Relaxed structures from a DFT study of the step O-H* + Hf(NMe2)4 → O-Hf(NMe2)3* + HNMe2 on 4H-SiC(0001), with one OH on each top Si atom

They can include metastable forms, forms that only their symmetry keeps from distorting, and reference structures, such as a clean host or a free molecule. Many lattices were held, and may come from another functional. Learned potentials proposed many of the starting structures, and made any amorphous part.

A slab (54 C, 41 H, 1 Hf, 3 N, 12 O and 48 Si atoms), relaxed in r2SCAN+rVV10 with the first 36 atoms held:
159
Lattice="10.6518 0 0 -5.3259 9.2248 0 0 0 26" pbc="T T F"
H 0 0 4.75
H 5.326 0 4.75
H 2.663 1.538 4.75
H 7.989 1.538 4.75
H 0 3.075 4.75
H 5.326 3.075 4.75
H -2.663 4.613 4.75
H 2.663 4.613 4.75
H 0 6.15 4.75
H 5.326 6.15 4.75
H -2.663 7.688 4.75
H 2.663 7.688 4.75
C 0 0 5.848
C 5.326 0 5.848
C 2.663 1.537 5.848
C 7.989 1.537 5.848
C 0 3.075 5.848
C 5.326 3.075 5.848
C -2.663 4.612 5.848
C 2.663 4.612 5.848
C 0 6.15 5.848
C 5.326 6.15 5.848
C -2.663 7.687 5.848
C 2.663 7.687 5.848
Si 3.551 0 6.479
Si 8.876 0 6.479
Si 0.888 1.537 6.479
Si 6.214 1.537 6.479
Si -1.775 3.075 6.479
Si 3.551 3.075 6.479
Si 0.888 4.612 6.479
Si 6.214 4.612 6.479
Si -1.775 6.15 6.479
Si 3.551 6.15 6.479
Si -4.438 7.687 6.479
Si 0.888 7.687 6.479
C 3.551 0 8.365
C 8.877 0.001 8.367
C 0.888 1.535 8.367
C 6.214 1.538 8.367
C -1.774 3.076 8.365
C 3.551 3.076 8.369
C 0.89 4.611 8.367
C 6.214 4.612 8.368
C -1.775 6.15 8.368
C 3.552 6.15 8.367
C 0.889 7.686 8.366
C 6.212 7.686 8.367
Si 2.663 1.537 8.997
Si 7.99 1.54 8.993
Si 0.001 3.074 8.995
Si 5.326 3.076 8.999
Si -2.662 4.612 8.997
Si 2.666 4.614 8.999
Si 0.001 6.147 8.995
Si 5.325 6.149 9
Si -2.665 7.689 8.995
Si 2.665 7.687 8.996
Si 0 9.224 8.992
Si 5.326 9.223 9
C 2.663 1.538 10.879
C 7.991 1.542 10.875
C 0.002 3.073 10.875
C 5.327 3.076 10.886
C -2.661 4.612 10.88
C 2.668 4.618 10.884
C 0.001 6.143 10.878
C 5.326 6.147 10.884
C -2.666 7.691 10.877
C 2.665 7.689 10.879
C 0 9.221 10.872
C 5.324 9.221 10.886
Si 1.772 0.004 11.523
Si 7.102 0.005 11.498
Si -0.885 1.538 11.512
Si 4.439 1.533 11.507
Si 1.778 3.08 11.511
Si 7.105 3.077 11.515
Si -0.886 4.604 11.516
Si 4.442 4.614 11.533
Si -3.55 6.152 11.513
Si 1.776 6.154 11.514
Si -0.89 7.68 11.501
Si 4.439 7.681 11.525
C 1.774 0.011 13.422
C 7.104 0.013 13.387
C -0.885 1.537 13.4
C 4.449 1.524 13.394
C 1.783 3.088 13.39
C 7.113 3.08 13.417
C -0.879 4.595 13.413
C 4.451 4.61 13.439
C -3.544 6.155 13.393
C 1.779 6.164 13.411
C -0.886 7.67 13.384
C 4.438 7.677 13.423
Si 10.645 0.001 14.049
Si 8.004 1.541 13.991
Si 2.68 1.557 14.005
Si 0.02 3.057 14.029
Si 5.34 3.059 14.017
Si -2.649 4.628 14.018
Si 2.674 4.623 14.027
Si 0.006 6.133 14.009
Si -2.652 7.692 14
Si 2.667 7.704 13.992
Si 0.002 9.201 13.98
Si 5.35 6.156 14.066
O 2.83 1.667 15.647
O 0.099 9.072 15.625
O 10.532 0.02 15.654
O 8.06 1.507 15.687
O 0.19 3.046 15.667
O 5.481 2.976 15.664
O -2.578 4.671 15.671
O 2.718 4.663 15.67
O 0.107 6.075 15.662
O 5.576 6.172 15.681
O -2.5 7.719 15.651
O 2.625 7.839 15.678
H 1.7 7.992 15.977
H -0.717 8.742 16.038
H 7.308 1.986 16.083
H 2.072 2.119 16.052
H 4.641 2.749 16.095
H 1.873 4.934 16.063
H 7.249 5.018 16.054
H -0.705 5.736 16.074
H -3.348 7.627 16.109
H -0.356 2.497 16.263
H 5.036 6.665 16.417
Hf 3.845 9.2 17.178
H 5.894 1.296 17.345
H 1.487 0.805 17.56
N 4.589 7.319 17.835
H 2.681 6.423 17.917
H 1.413 2.518 18.027
H 4.031 5.286 18.032
H -4.07 7.956 18.128
N -0.424 1.465 18.152
N 7.454 0.263 18.298
C 6.173 0.922 18.327
C 1.023 1.51 18.253
C 3.683 6.286 18.33
H 6.322 6.213 18.35
C 5.877 7.209 18.506
H 5.368 0.241 18.653
H -0.648 3.492 18.708
H 8.56 2.483 18.936
H 6.174 1.767 19.039
C -1.002 2.491 19.006
H 1.364 1.263 19.271
H 3.606 6.305 19.428
H 5.793 7.362 19.594
C 2.453 9.038 19.649
H 3.472 8.63 19.71
H 1.766 8.25 19.996
H -0.719 2.351 20.061
H 7.726 0.646 20.369

A slab (54 C, 41 H, 1 Hf, 3 N, 12 O and 48 Si atoms), relaxed in rev-vdW-DF2 with the first 36 atoms held:
159
Lattice="10.6518 0 0 -5.3259 9.2248 0 0 0 26" pbc="T T F"
H 0 0 4.75
H 5.326 0 4.75
H 2.663 1.538 4.75
H 7.989 1.538 4.75
H 0 3.075 4.75
H 5.326 3.075 4.75
H -2.663 4.613 4.75
H 2.663 4.613 4.75
H 0 6.15 4.75
H 5.326 6.15 4.75
H -2.663 7.688 4.75
H 2.663 7.688 4.75
C 0 0 5.848
C 5.326 0 5.848
C 2.663 1.537 5.848
C 7.989 1.537 5.848
C 0 3.075 5.848
C 5.326 3.075 5.848
C -2.663 4.612 5.848
C 2.663 4.612 5.848
C 0 6.15 5.848
C 5.326 6.15 5.848
C -2.663 7.687 5.848
C 2.663 7.687 5.848
Si 3.551 0 6.479
Si 8.876 0 6.479
Si 0.888 1.537 6.479
Si 6.214 1.537 6.479
Si -1.775 3.075 6.479
Si 3.551 3.075 6.479
Si 0.888 4.612 6.479
Si 6.214 4.612 6.479
Si -1.775 6.15 6.479
Si 3.551 6.15 6.479
Si -4.438 7.687 6.479
Si 0.888 7.687 6.479
C 3.55 0 8.372
C 8.877 0.001 8.375
C 0.887 1.535 8.375
C 6.213 1.539 8.375
C -1.774 3.076 8.373
C 3.551 3.076 8.377
C 0.891 4.611 8.374
C 6.214 4.612 8.376
C -1.775 6.151 8.375
C 3.552 6.15 8.374
C 0.889 7.685 8.374
C 6.212 7.686 8.375
Si 2.663 1.537 9.011
Si 7.99 1.54 9.008
Si 0.001 3.074 9.009
Si 5.326 3.077 9.015
Si -2.662 4.613 9.011
Si 2.666 4.614 9.015
Si 0.001 6.146 9.009
Si 5.325 6.149 9.015
Si -2.665 7.689 9.01
Si 2.665 7.687 9.01
Si 0 9.224 9.005
Si 5.325 9.222 9.015
C 2.662 1.538 10.9
C 7.991 1.543 10.897
C 0.002 3.072 10.896
C 5.327 3.076 10.91
C -2.661 4.613 10.902
C 2.668 4.618 10.907
C 0.001 6.142 10.899
C 5.325 6.147 10.908
C -2.667 7.692 10.898
C 2.665 7.689 10.901
C 0 9.22 10.892
C 5.324 9.22 10.909
Si 7.102 0.006 11.525
Si -0.886 1.538 11.54
Si 4.439 1.532 11.534
Si 1.777 3.081 11.538
Si 7.104 3.078 11.544
Si -0.886 4.603 11.544
Si -3.55 6.152 11.541
Si 1.775 6.155 11.542
Si -0.89 7.679 11.525
Si 1.772 0.005 11.551
Si 4.442 4.614 11.565
Si 4.439 7.68 11.556
C 7.104 0.015 13.421
C -0.886 1.536 13.437
C 4.448 1.522 13.429
C 1.783 3.09 13.424
C -0.88 4.592 13.448
C -3.544 6.158 13.429
C 1.777 6.166 13.446
C -0.886 7.668 13.415
C 1.773 0.013 13.459
C 7.112 3.083 13.454
C 4.452 4.611 13.48
C 4.438 7.676 13.464
Si 8.002 1.543 14.034
Si 2.68 1.561 14.047
Si -2.651 7.695 14.04
Si 2.665 7.707 14.039
Si 0.003 9.199 14.017
Si 10.645 0.001 14.092
Si 0.021 3.055 14.074
Si 5.34 3.058 14.062
Si -2.649 4.63 14.06
Si 2.672 4.627 14.072
Si 0.004 6.131 14.051
Si 5.352 6.156 14.116
O 10.535 0.018 15.71
O 8.05 1.52 15.745
O 2.834 1.69 15.704
O 0.204 3.041 15.724
O 5.483 2.956 15.723
O -2.576 4.684 15.729
O 2.709 4.682 15.728
O 0.101 6.058 15.72
O 5.597 6.175 15.742
O -2.48 7.737 15.705
O 2.606 7.854 15.738
O 0.1 9.047 15.679
H 1.665 8.054 16.01
H 7.282 2.013 16.126
H 2.072 2.177 16.09
H 4.632 2.692 16.141
H 1.853 4.984 16.105
H 7.244 5.065 16.101
H -0.717 5.686 16.119
H -0.723 8.679 16.076
H -3.339 7.678 16.172
H -0.334 2.473 16.334
H 5.047 6.669 16.498
Hf 3.845 9.208 17.242
H 5.867 1.246 17.416
H 1.509 0.808 17.653
N 4.6 7.314 17.903
H 2.677 6.422 17.973
H 1.445 2.532 18.132
H 4.031 5.274 18.132
N -0.42 1.497 18.2
H -4.043 7.94 18.203
C 1.03 1.521 18.342
N 7.461 0.268 18.392
C 6.158 0.895 18.412
C 3.68 6.289 18.408
H 6.322 6.195 18.475
C 5.883 7.208 18.596
H -0.629 3.545 18.727
H 5.366 0.192 18.756
H 8.545 2.553 18.916
C -1.013 2.544 19.024
H 6.137 1.76 19.114
H 1.339 1.263 19.377
H 3.587 6.329 19.512
H 5.788 7.394 19.687
C 2.475 9.062 19.748
H 3.509 8.673 19.811
H -0.766 2.412 20.099
H 1.798 8.259 20.11
H 7.732 0.682 20.465

A slab (54 C, 41 H, 1 Hf, 3 N, 12 O and 48 Si atoms), relaxed in PBEsol with the first 36 atoms held:
159
Lattice="10.6518 0 0 -5.3259 9.2248 0 0 0 26" pbc="T T F"
H 0 0 4.75
H 5.326 0 4.75
H 2.663 1.538 4.75
H 7.989 1.538 4.75
H 0 3.075 4.75
H 5.326 3.075 4.75
H -2.663 4.613 4.75
H 2.663 4.613 4.75
H 0 6.15 4.75
H 5.326 6.15 4.75
H -2.663 7.688 4.75
H 2.663 7.688 4.75
C 0 0 5.848
C 5.326 0 5.848
C 2.663 1.537 5.848
C 7.989 1.537 5.848
C 0 3.075 5.848
C 5.326 3.075 5.848
C -2.663 4.612 5.848
C 2.663 4.612 5.848
C 0 6.15 5.848
C 5.326 6.15 5.848
C -2.663 7.687 5.848
C 2.663 7.687 5.848
Si 3.551 0 6.479
Si 8.876 0 6.479
Si 0.888 1.537 6.479
Si 6.214 1.537 6.479
Si -1.775 3.075 6.479
Si 3.551 3.075 6.479
Si 0.888 4.612 6.479
Si 6.214 4.612 6.479
Si -1.775 6.15 6.479
Si 3.551 6.15 6.479
Si -4.438 7.687 6.479
Si 0.888 7.687 6.479
C 3.551 0.002 8.364
C 8.876 0.001 8.37
C 0.887 1.534 8.37
C 6.212 1.54 8.37
C -1.774 3.076 8.364
C 3.55 3.077 8.372
C 0.891 4.611 8.37
C 6.213 4.613 8.37
C -1.775 6.152 8.368
C 3.551 6.151 8.368
C 0.89 7.686 8.369
C 6.211 7.686 8.37
Si 5.326 -0.001 8.993
Si 2.662 1.537 9
Si 7.989 1.541 8.995
Si 0.001 3.074 8.996
Si 5.324 3.079 9.006
Si -2.662 4.612 8.995
Si 2.667 4.616 9.008
Si 0.001 6.147 8.998
Si 5.322 6.148 9.006
Si -2.665 7.693 8.996
Si 2.666 7.687 9.002
Si 5.325 9.221 9.008
C 2.662 1.539 10.885
C 7.989 1.543 10.88
C 0.003 3.072 10.879
C 5.323 3.079 10.898
C -2.661 4.611 10.875
C 2.67 4.622 10.898
C 0 6.143 10.884
C 5.323 6.146 10.891
C -2.668 7.698 10.876
C 2.667 7.689 10.891
C 0 9.22 10.875
C 5.321 9.218 10.899
Si 1.769 0.007 11.537
Si 7.102 0.005 11.503
Si -0.887 1.539 11.517
Si 4.439 1.531 11.511
Si 1.778 3.083 11.516
Si 7.102 3.08 11.518
Si -0.889 4.603 11.519
Si -3.549 6.153 11.504
Si 1.774 6.157 11.528
Si -0.895 7.68 11.502
Si 4.441 7.675 11.55
Si 4.443 4.618 11.563
C 1.767 0.018 13.447
C 7.105 0.014 13.396
C -0.889 1.54 13.409
C 4.449 1.516 13.4
C 1.786 3.093 13.396
C 7.11 3.085 13.419
C -0.88 4.588 13.416
C -3.532 6.156 13.362
C 1.774 6.171 13.429
C -0.891 7.669 13.387
C 4.456 4.614 13.484
C 4.444 7.665 13.456
Si 7.997 1.549 13.987
Si 2.681 1.565 14.013
Si 0.024 3.057 14.032
Si 5.342 3.051 14.03
Si -2.654 4.638 14.016
Si -0.005 6.129 14.014
Si -2.662 7.684 14.005
Si 2.67 7.707 14.016
Si 0 9.191 13.978
Si 10.631 0 14.064
Si 2.67 4.631 14.051
Si 5.395 6.153 14.137
O 0.086 9.006 15.645
O 10.432 0.066 15.68
O 7.992 1.541 15.709
O 2.854 1.731 15.665
O 5.477 2.87 15.686
O 0.213 3.036 15.681
O -2.643 4.712 15.676
O 2.626 4.694 15.705
O 0.05 6.041 15.683
O 5.716 6.206 15.723
O -2.604 7.664 15.666
O 2.563 7.889 15.716
H 7.145 5.162 15.947
H 1.606 8.129 15.923
H 7.179 2.024 16.031
H 2.105 2.261 16.029
H 4.614 2.537 16.039
H 1.736 4.996 16.005
H -0.796 5.666 16.03
H -3.462 7.224 15.956
H -0.711 8.554 16.01
H -0.353 2.487 16.279
H 4.904 6.901 16.878
Hf 9.057 0.106 17.145
H 5.696 1.226 17.416
H 1.418 0.835 17.464
H 2.662 6.363 17.767
N 4.548 7.32 17.82
H 1.388 2.532 18.045
N -0.464 1.499 18.169
C 0.985 1.51 18.221
H -4.132 7.998 18.193
N 7.38 0.363 18.328
H 4.013 5.321 18.291
C 6.048 0.901 18.403
C 3.59 6.34 18.357
C 5.751 7.364 18.663
H 5.32 0.15 18.784
H -0.626 3.503 18.832
H 6.167 6.347 18.796
H 6.003 1.766 19.104
C -0.992 2.486 19.092
H 8.558 2.502 19.06
H 1.354 1.196 19.223
H 3.36 6.567 19.411
C 2.474 9.159 19.649
H 5.515 7.778 19.66
H 3.54 8.839 19.661
H 1.871 8.305 20.028
H -0.669 2.287 20.137
H 7.72 0.759 20.393
